Computed values

At the r²SCAN level, LaFe6Co6B6 [R-3m] shows a V/N of 10.4 Å³ per atom.